Formula & Space group & System & Functional & Result \\
\hline
Zr3HfSi4 & Pm, #6 & - & PBEsol & DOS within ~0.2 eV of E_F 0.249 states/eV per atom; isotropic shear modulus μ (Hill approximation) 100.5 GPa; Hill-averaged Young's modulus 247.8 GPa; Hill-averaged Poisson ratio 0.232; longitudinal wave speed c_L in a polycrystal 6.491 km s⁻¹; transverse acoustic velocity v_T in polycrystalline form 3.834 km s⁻¹ \\
La3GaC & Pm-3m, #221 & - & PBEsol & DOS within ~0.2 eV of E_F 0.789 states/eV per atom; isotropic shear modulus μ (Hill approximation) 34.16 GPa; Hill-averaged Young's modulus 86.12 GPa; c11 112.5 GPa; c12 33.70 GPa; c44 31.04 GPa \\
Pd5Al & P4/mmm, #123 & - & MS1 & DOS within ~0.2 eV of E_F 1.072 states/eV per atom \\
ScHfZr3 & Cm, #8 & - & PBEsol & DOS within ~0.2 eV of E_F 1.418 states/eV per atom \\
Ta2PtAg3 & R-3m, #166 & - & AM05 & DOS within ~0.2 eV of E_F 1.339 states/eV per atom \\
CuInSn & F-43m & - & PBEsol & DOS within ~0.2 eV of E_F 0.366 states/eV per atom; mean Fermi velocity ⟨v_F⟩ 11.53 10⁵ m/s; isotropic shear modulus μ (Hill approximation) 25.13 GPa; Hill-averaged Young's modulus 67.60 GPa; c11 113.2 GPa; c12 52.61 GPa \\
Zr3Zn & Pm-3n, #223 & - & HSE06 & DOS within ~0.2 eV of E_F 0.774 states/eV per atom \\
Ir2CuZn & P4mm & +1.5% uniaxial strain along [100] & vdW-DF2 & DOS within ~0.2 eV of E_F 0.951 states/eV per atom; mean Fermi velocity ⟨v_F⟩ 2.984 10⁵ m/s; energy difference ΔE with respect to the unstrained lattice 1.931 meV atom⁻¹; uniaxial stress σ (positive in tension) 2.311 GPa \\
Hf4SiC2P & P-6m2, #187 & - & BEEF-vdW & DOS within ~0.2 eV of E_F 0.323 states/eV per atom \\
TiPt2 & I4/mmm, #139 & - & r2SCAN & DOS within ~0.2 eV of E_F 0.645 states/eV per atom; mean Fermi velocity ⟨v_F⟩ 3.246 10⁵ m/s; direction-averaged Drude plasma frequency 4.661 eV; Drude ħω_p (ab-plane component) 5.194 eV; Drude ħω_p (c-axis component) 3.349 eV; orientation-averaged ρλ product 11.95 10⁻¹⁶ Ω m² \\
Pt3Sb & P6_3/mmc, #194 & - & r2SCAN & DOS within ~0.2 eV of E_F 0.643 states/eV per atom \\
Hf2PbC & P6_3/mmc, #194 & - & r²SCAN+SOC & DOS within ~0.2 eV of E_F 0.360 states/eV per atom \\
Ti3Ni3GeSi2 & P-62m, #189 & - & LDA & DOS within ~0.2 eV of E_F 0.646 states/eV per atom \\
Heusler MgNi2In & Fm-3m, #225 & - & HSE06 & DOS within ~0.2 eV of E_F 0.406 states/eV per atom; mean Fermi velocity ⟨v_F⟩ 8.450 10⁵ m/s \\
LaYPt2 & Amm2, #38 & - & r2SCAN & DOS within ~0.2 eV of E_F 0.651 states/eV per atom; mean Fermi velocity ⟨v_F⟩ 4.903 10⁵ m/s \\
W2Rh & Fd-3m, #227 & - & HSE06 & DOS within ~0.2 eV of E_F 0.450 states/eV per atom; isotropic shear modulus μ (Hill approximation) 84.28 GPa; Hill-averaged Young's modulus 228.6 GPa; c11 376.4 GPa; c12 209.9 GPa; c44 84.99 GPa \\
TaPtCu4 & F-43m & - & HISS & DOS within ~0.2 eV of E_F 0.358 states/eV per atom \\
La5Ag & P4/mmm, #123 & (110) in-plane biaxial strain of +3% & LDA & DOS within ~0.2 eV of E_F 1.637 states/eV per atom \\
Lu2PdAl6 & P-3m1 & - & HISS & DOS within ~0.2 eV of E_F 0.355 states/eV per atom \\
Ni2Si & Pmmn, #59 & using the Ni2Ge cell parameters & HSE06 & DOS within ~0.2 eV of E_F 0.222 states/eV per atom \\
TiMnCoSn & F-43m, #216 & +3% (001) biaxial strain, out-of-plane dimension fixed & LDA & DOS within ~0.2 eV of E_F 0.354 states/eV per atom; mean Fermi velocity ⟨v_F⟩ 1.563 10⁵ m/s; energy difference ΔE with respect to the unstrained lattice 32.09 meV atom⁻¹; average in-plane stress (tensile positive) 12.84 GPa \\
La3AlC & Pm-3m, #221 & - & HSE06 & DOS within ~0.2 eV of E_F 0.451 states/eV per atom \\
Y3IrNi2Al3 & P-62m & on the lattice of Y3IrPd2Al3 & HSE06 & DOS within ~0.2 eV of E_F 0.584 states/eV per atom \\
TaRh2Zn & I4/mmm & - & HSE06 & DOS within ~0.2 eV of E_F 0.241 states/eV per atom; mean Fermi velocity ⟨v_F⟩ 7.931 10⁵ m/s; isotropic shear modulus μ (Hill approximation) 98.34 GPa; Hill-averaged Young's modulus 259.6 GPa; c11 315.0 GPa; c12 187.2 GPa \\